DFT results

Calculations on a 3-atom Re cluster on Si(111), with one CH3 on each top Si atom (lowest form found, unreacted with the surface) with rev-vdW-DF2 (remark: the same calculation in r2SCAN+rVV10 missed its lab check; rests on an intact structure that is metastable against reacting with the surface) yield a per-atom dissociation energy of the supported cluster into isolated adatoms of 2.82 eV, an adatom detachment energy (one atom, final state an isolated adatom) of 4.36 eV, a ΔE per atom relative to bulk metal of 5.12 eV and a cohesive energy per atom of the adsorbed cluster, including its bonding to the surface, vs. free atoms (positive = bound) of 2.96 eV.

Calculations on 3-atom Rh nucleus on an Al(111) substrate (minimum-energy geometry found, adsorbate–surface reaction allowed) with GGA-PBEsol (remark: the same calculation in r2SCAN+rVV10 missed its lab check; it reacts with the surface, and a lower structure may well be missing) yield a per-atom dissociation energy of the supported cluster into isolated adatoms of 0.44 eV.

Calculations on Pt_n (n = 3) on O-precovered Mo(110) (½ ML O in threefold hollows, 2×1 periodicity) (minimum-energy geometry found, adsorbate–surface reaction allowed) with GGA-PBEsol (remark: the same calculation in r2SCAN+rVV10 missed its lab check; may include a change of the surface itself; it reacts with the surface, and a lower structure may well be missing) yield a per-atom dissociation energy of the supported cluster into isolated adatoms of 0.42 eV.

With r²SCAN+rVV10, we obtain for Nb4 cluster adsorbed on clean alpha-Al2O3(0001) (most stable structure located, not reacted with the substrate) (remark: this method missed its lab check; the flat form isn't level) a per-atom dissociation energy of the supported cluster into isolated adatoms of 1.47 eV, an adatom detachment energy (one atom, final state an isolated adatom) of 2.08 eV, a ΔE per atom relative to bulk metal of 2.11 eV, a cohesive energy per atom of the adsorbed cluster, including its bonding to the surface, vs. free atoms (positive = bound) of 4.65 eV and an energy required to break up into separate 2- and 2-atom clusters on the surface of 3.00 eV.

With GGA-PBEsol, we obtain for Sb_n (n = 3) on O-precovered W(110) (½ ML O in threefold hollows, 2×1 periodicity) (most stable structure located, not reacted with the substrate) (remark: the same calculation in r2SCAN+rVV10 missed its lab check; a much lower form may have been missed; a cluster changed between flat and heaped in this method) a per-atom dissociation energy of the supported cluster into isolated adatoms of -0.03 eV, an adatom detachment energy (one atom, final state an isolated adatom) of 0.00 eV and a cohesive energy per atom of the adsorbed cluster, including its bonding to the surface, vs. free atoms (positive = bound) of 3.67 eV.

With GGA-PBEsol, we obtain for a cluster of 6 In atoms on the clean β-Mo2N(001) surface (most stable structure located, not reacted with the substrate) (remark: the same calculation in r2SCAN+rVV10 missed its lab check; a larger cell may hold a lower, longer shape) a per-atom dissociation energy of the supported cluster into isolated adatoms of 0.08 eV, an adatom detachment energy (one atom, final state an isolated adatom) of -0.04 eV, a cohesive energy per atom of the adsorbed cluster, including its bonding to the surface, vs. free atoms (positive = bound) of 3.29 eV, an energy required to break up into separate 4- and 2-atom clusters on the surface of 0.23 eV and an energy required to break up into separate 3- and 3-atom clusters on the surface of 0.07 eV.

Calculations on 5-atom Fe nucleus on a Cu(100) substrate (most stable structure located, not reacted with the substrate) with r²SCAN+rVV10 (remark: this method missed its lab check) yield a per-atom dissociation energy of the supported cluster into isolated adatoms of 0.65 eV, an adatom detachment energy (one atom, final state an isolated adatom) of 0.74 eV, a ΔE per atom relative to bulk metal of 1.06 eV, a cohesive energy per atom of the adsorbed cluster, including its bonding to the surface, vs. free atoms (positive = bound) of 3.83 eV and an energy required to break up into separate 3- and 2-atom clusters on the surface of 1.17 eV.

Calculations on W_3 cluster supported on a WS2 monolayer (most stable structure located, not reacted with the substrate) with GGA-PBEsol (remark: the same calculation in r2SCAN+rVV10 missed its lab check; the intact adatom is only metastable; rests on an intact structure that is metastable against reacting with the surface; the flat form isn't level) yield a per-atom dissociation energy of the supported cluster into isolated adatoms of 2.78 eV.

Calculations on the Sb_5 cluster on Ru(0001) with a 1/4 ML (2×2) O overlayer in hcp hollow sites (most stable structure located, not reacted with the substrate) with r²SCAN+rVV10 (remark: this method missed its lab check; the slab's magnetism may be an artefact) yield a per-atom dissociation energy of the supported cluster into isolated adatoms of -0.25 eV, an adatom detachment energy (one atom, final state an isolated adatom) of -0.32 eV and a cohesive energy per atom of the adsorbed cluster, including its bonding to the surface, vs. free atoms (positive = bound) of 3.88 eV.

With rev-vdW-DF2, we obtain for a 4-atom Mg cluster on bare monoclinic HfO2(-111) (lowest form found, unreacted with the surface) (remark: the same calculation in r2SCAN+rVV10 missed its lab check; rests on an intact structure that is metastable against reacting with the surface; the flat form isn't level) a per-atom dissociation energy of the supported cluster into isolated adatoms of 0.17 eV and an adatom detachment energy (one atom, final state an isolated adatom) of 0.21 eV.

Calculations on 4-atom Ag nucleus on a Rh(111) substrate (most stable structure located, not reacted with the substrate) with GGA-PBEsol (remark: the same calculation in r2SCAN+rVV10 missed its lab check) yield a per-atom dissociation energy of the supported cluster into isolated adatoms of 0.21 eV, an adatom detachment energy (one atom, final state an isolated adatom) of 0.32 eV, a ΔE per atom relative to bulk metal of 0.08 eV, a cohesive energy per atom of the adsorbed cluster, including its bonding to the surface, vs. free atoms (positive = bound) of 3.00 eV and an energy required to break up into separate 2- and 2-atom clusters on the surface of 0.51 eV.

With r²SCAN+rVV10, we obtain for a 6-atom cluster of rhodium on an α-cristobalite SiO2(101) slab terminated with 4.9 single silanols nm⁻² (most stable structure located, not reacted with the substrate) (remark: this method missed its lab check; may include a change of the surface itself; the intact adatom is only metastable) a per-atom dissociation energy of the supported cluster into isolated adatoms of 1.90 eV.

Calculations on a 6-atom Al cluster on bare Ge(100), with buckled dimers (p(2×2)) (lowest form found, unreacted with the surface) with GGA-PBEsol (remark: the same calculation in r2SCAN+rVV10 missed its lab check; may include a change of the surface itself; the intact adatom is only metastable; a larger cell may hold a lower, longer shape; the flat form isn't level) yield a per-atom dissociation energy of the supported cluster into isolated adatoms of 0.46 eV.

With rev-vdW-DF2, we obtain for tantalum cluster (n = 4) on a bare GaN(10-10) substrate (most stable structure located, not reacted with the substrate) (remark: the same calculation in r2SCAN+rVV10 missed its lab check; the intact adatom is only metastable; rests on an intact structure that is metastable against reacting with the surface; the flat form isn't level) a per-atom dissociation energy of the supported cluster into isolated adatoms of 0.26 eV and an adatom detachment energy (one atom, final state an isolated adatom) of 1.09 eV.

Calculations on Mn_3 on clean tetragonal W2N(001) (β-Mo2N structure) (minimum-energy geometry found, adsorbate–surface reaction allowed) with GGA-PBEsol (remark: the same calculation in r2SCAN+rVV10 missed its lab check; it reacts with the surface, and a lower structure may well be missing; the surface is metastable, as it has a lower form) yield a per-atom dissociation energy of the supported cluster into isolated adatoms of 0.11 eV and a cohesive energy per atom of the adsorbed cluster, including its bonding to the surface, vs. free atoms (positive = bound) of 4.61 eV.

With r²SCAN+rVV10, we obtain for tantalum cluster (n = 3) on a bare TaC(100) substrate (most stable structure located, not reacted with the substrate) (remark: this method missed its lab check; the intact adatom is only metastable; rests on an intact structure that is metastable against reacting with the surface) a per-atom dissociation energy of the supported cluster into isolated adatoms of 1.18 eV and an adatom detachment energy (one atom, final state an isolated adatom) of 1.66 eV.

With HSE06+D3(BJ)//r²SCAN+rVV10, we obtain for titanium cluster (n = 4) on a bare AlN(10-10) substrate (most stable structure located, not reacted with the substrate) (remark: the same calculation in r2SCAN+rVV10 missed its lab check; the intact adatom is only metastable; the program warned about an electronic state; the flat form isn't level) a per-atom dissociation energy of the supported cluster into isolated adatoms of 0.34 eV.

Calculations on a supported Pd_3 cluster on NH2- and NH-covered β-Si3N4(10-10) (4.5 and 4.5 per nm², respectively) (most stable structure located, not reacted with the substrate) with r²SCAN+rVV10 (remark: this method missed its lab check; may include a change of the surface itself; the flat form isn't level) yield a per-atom dissociation energy of the supported cluster into isolated adatoms of 0.52 eV and an adatom detachment energy (one atom, final state an isolated adatom) of 1.06 eV.

Calculations on the Zn_3 cluster on the clean wurtzite ZnO(10-10) surface (most stable structure located, not reacted with the substrate) with GGA-PBEsol (remark: the same calculation in r2SCAN+rVV10 missed its lab check; the flat form isn't level) yield a per-atom dissociation energy of the supported cluster into isolated adatoms of -0.02 eV, an adatom detachment energy (one atom, final state an isolated adatom) of 0.05 eV, a ΔE per atom relative to bulk metal of 0.69 eV and a cohesive energy per atom of the adsorbed cluster, including its bonding to the surface, vs. free atoms (positive = bound) of 0.89 eV.

With r²SCAN+rVV10, we obtain for a 6-atom In nanocluster on a single-layer 1T-HfS2 nanosheet (most stable structure located, not reacted with the substrate) (remark: this method missed its lab check; a larger cell may hold a lower, longer shape) a per-atom dissociation energy of the supported cluster into isolated adatoms of -0.21 eV, an adatom detachment energy (one atom, final state an isolated adatom) of -0.25 eV, a cohesive energy per atom of the adsorbed cluster, including its bonding to the surface, vs. free atoms (positive = bound) of 2.05 eV, an energy required to break up into separate 4- and 2-atom clusters on the surface of -0.42 eV and an energy required to break up into separate 3- and 3-atom clusters on the surface of -0.49 eV.

Calculations on a 3-atom Sn cluster on bare NiAl(110) (lowest form found, unreacted with the surface) with r²SCAN+rVV10 (remark: this method missed its lab check) yield a per-atom dissociation energy of the supported cluster into isolated adatoms of 0.16 eV, an adatom detachment energy (one atom, final state an isolated adatom) of 0.25 eV and a cohesive energy per atom of the adsorbed cluster, including its bonding to the surface, vs. free atoms (positive = bound) of 4.03 eV.

Calculations on 3-atom Mn nucleus on an Ag(111) substrate (most stable structure located, not reacted with the substrate) with GGA-PBEsol (remark: the same calculation in r2SCAN+rVV10 missed its lab check; a cluster changed between flat and heaped in this method) yield a per-atom dissociation energy of the supported cluster into isolated adatoms of 0.38 eV, an adatom detachment energy (one atom, final state an isolated adatom) of 0.90 eV and a cohesive energy per atom of the adsorbed cluster, including its bonding to the surface, vs. free atoms (positive = bound) of 2.68 eV.

With r²SCAN+rVV10, we obtain for Rh_4 supported on adsorbate-free hexagonal-phase La2O3(0001) (most stable structure located, not reacted with the substrate) (remark: this method missed its lab check) a per-atom dissociation energy of the supported cluster into isolated adatoms of 1.12 eV, an adatom detachment energy (one atom, final state an isolated adatom) of 1.83 eV, a ΔE per atom relative to bulk metal of 2.26 eV, a cohesive energy per atom of the adsorbed cluster, including its bonding to the surface, vs. free atoms (positive = bound) of 3.53 eV and an energy required to break up into separate 2- and 2-atom clusters on the surface of 2.59 eV.

Calculations on rhenium cluster (n = 4) on a bare TiC(100) substrate (most stable structure located, not reacted with the substrate) with RPBE (remark: the same calculation in r2SCAN+rVV10 missed its lab check; a cluster reacted with the surface in this method) yield a per-atom dissociation energy of the supported cluster into isolated adatoms of 1.38 eV, an adatom detachment energy (one atom, final state an isolated adatom) of 3.34 eV, a ΔE per atom relative to bulk metal of 1.68 eV, a cohesive energy per atom of the adsorbed cluster, including its bonding to the surface, vs. free atoms (positive = bound) of 5.37 eV and an energy required to break up into separate 2- and 2-atom clusters on the surface of 3.97 eV.

Calculations on a 3-atom Ta cluster on θ-TaN(0001), with a full layer of NH in the places of the next N (lowest form found, including any reaction with the surface) with r²SCAN+rVV10 (remark: this method missed its lab check; it reacts with the surface, and a lower structure may well be missing; the program warned about an electronic state; the slab's magnetism may be an artefact; an idealized termination) yield a per-atom dissociation energy of the supported cluster into isolated adatoms of 0.24 eV and a ΔE per atom relative to bulk metal of -0.67 eV.

Calculations on a 6-atom Mg cluster on Ti(0001) (lowest form found, unreacted with the surface) with GGA-PBEsol (remark: the same calculation in r2SCAN+rVV10 missed its lab check; a larger cell may hold a lower, longer shape; the program warned about an electronic state; the slab's magnetism may be an artefact) yield a per-atom dissociation energy of the supported cluster into isolated adatoms of 0.00 eV, an adatom detachment energy (one atom, final state an isolated adatom) of -0.01 eV, a ΔE per atom relative to bulk metal of -0.43 eV, a cohesive energy per atom of the adsorbed cluster, including its bonding to the surface, vs. free atoms (positive = bound) of 2.14 eV, an energy required to break up into separate 4- and 2-atom clusters on the surface of -0.11 eV and an energy required to break up into separate 3- and 3-atom clusters on the surface of -0.17 eV.

With GGA-PBEsol, we obtain for Pd2 supported on 4H-SiC(0001) with one H bonded to every surface Si atom (minimum-energy geometry found, adsorbate–surface reaction allowed) (remark: the same calculation in r2SCAN+rVV10 missed its lab check; it reacts with the surface, and a lower structure may well be missing) a per-atom dissociation energy of the supported cluster into isolated adatoms of 0.44 eV, a ΔE per atom relative to bulk metal of 0.96 eV and a cohesive energy per atom of the adsorbed cluster, including its bonding to the surface, vs. free atoms (positive = bound) of 3.48 eV.

With GGA-PBEsol, we obtain for an adsorbed W_2 cluster on clean Si0.5Ge0.5(100) with buckled p(2×2) dimer rows (minimum-energy geometry found, adsorbate–surface reaction allowed) (remark: the same calculation in r2SCAN+rVV10 missed its lab check; may include a change of the surface itself; it reacts with the surface, and a lower structure may well be missing) a per-atom dissociation energy of the supported cluster into isolated adatoms of 0.68 eV.

With GGA-PBEsol, we obtain for Sb_6 on clean rutile TiO2(110) (most stable structure located, not reacted with the substrate) (remark: the same calculation in r2SCAN+rVV10 missed its lab check; depends on the slab's thickness) a per-atom dissociation energy of the supported cluster into isolated adatoms of 1.11 eV, an adatom detachment energy (one atom, final state an isolated adatom) of 0.95 eV, a cohesive energy per atom of the adsorbed cluster, including its bonding to the surface, vs. free atoms (positive = bound) of 2.72 eV, an energy required to break up into separate 4- and 2-atom clusters on the surface of 1.21 eV and an energy required to break up into separate 3- and 3-atom clusters on the surface of 0.59 eV.

Calculations on palladium cluster (n = 6) on a bare GaAs(110) substrate (most stable structure located, not reacted with the substrate) with r²SCAN+rVV10 (remark: this method missed its lab check; an atom lies within the surface; a larger cell may hold a lower, longer shape; rests on an intact structure that is metastable against reacting with the surface) yield a per-atom dissociation energy of the supported cluster into isolated adatoms of 0.03 eV, an adatom detachment energy (one atom, final state an isolated adatom) of 0.39 eV, a cohesive energy per atom of the adsorbed cluster, including its bonding to the surface, vs. free atoms (positive = bound) of 3.95 eV and an energy required to break up into separate 3- and 3-atom clusters on the surface of 0.46 eV.